First-principles data

Crystal & Symmetry & Functional & Remark & E_mix (ref. ScCoFeGe2 and ScCoMnGe2, both I-4m2) [meV per atom] \\
\hline
Sc2Co2MnFeGe4 & C222, #21 & r²SCAN & not the ground state; doubtful: the cells may be in different spin or electronic states, so their differences needn't come from the stated change & -31.64 \\